DFT results

HSE06 gives Sc on Hf's site next to Zr on Hf's site in monoclinic HfO2 in P21/c a pair binding energy (energy released on pairing) for EF at midgap of 0.02 eV, a pair binding energy (energy released on pairing) for EF at the CBM of -0.09 eV and a pair binding energy (energy released on pairing) for neutral pair from neutral constituents of 0.00 eV.